At the DFT-r2SCAN level, HfTi₅C₅ (C2/m, no. 12) shows a rigidity modulus of 163 GPa and a Young's modulus E of 393 GPa.

According to DFT-r2SCAN, CaLa₂Ru₆P₆ (Immm, no. 71) has a rigidity modulus of 67 GPa and a Young's modulus E of 166 GPa.

According to r2SCAN+rVV10, NaY(SeO3)2 (R3) has a rigidity modulus of 25 GPa and a Young's modulus E of 61 GPa.

At the DFT-r2SCAN level, Cr₃IrN (Pm3̄m, no. 221) shows a rigidity modulus of 141 GPa and a Young's modulus E of 340 GPa.

At the r2SCAN+U level, Fe2Ti2O7 (C2/m) shows a rigidity modulus of 51 GPa and a Young's modulus E of 138 GPa.

At the r2SCAN+U level, Sr₆MnSc(BO₃)₆ (P1̄, no. 2) shows a rigidity modulus of 50 GPa and a Young's modulus E of 126 GPa.

According to DFT-r2SCAN, Hf₄NiP (I422, no. 97) has a rigidity modulus of 53 GPa and a Young's modulus E of 143 GPa.

At the r2SCAN+rVV10 level, Hf₃TlC (Pm3̄m, no. 221) shows a rigidity modulus of 79.8 GPa and a Young's modulus E of 205 GPa.

According to r2SCAN+rVV10, AgIn₂AsS₂ (Cm, no. 8) has a rigidity modulus of 18 GPa and a Young's modulus E of 49 GPa.

At the r2SCAN+rVV10 level, HgSb2 (P-3m1) shows a rigidity modulus of 17 GPa and a Young's modulus E of 43 GPa.

At the DFT-r2SCAN level, 3R-calcium digermanide shows a rigidity modulus of 46 GPa and a Young's modulus E of 108 GPa.

At the DFT-r2SCAN level, ScZrPt6 (P63/mmc) shows a rigidity modulus of 95 GPa and a Young's modulus E of 249 GPa.

According to DFT-r2SCAN, Mg₃In₂Se₆ (C2/m, no. 12) has a rigidity modulus of 34 GPa and a Young's modulus E of 83 GPa.

According to DFT-r2SCAN, La₂Pt₃Si₅ (Ibam, no. 72) has a rigidity modulus of 71 GPa and a Young's modulus E of 183 GPa.

According to r2SCAN+rVV10, Ti₅Mo₃ (Pmm2, no. 25) has a rigidity modulus of 26 GPa and a Young's modulus E of 73 GPa.

At the DFT-r2SCAN level, Sc₃ZrO (P4/mmm, no. 123) shows a rigidity modulus of 37 GPa and a Young's modulus E of 98 GPa.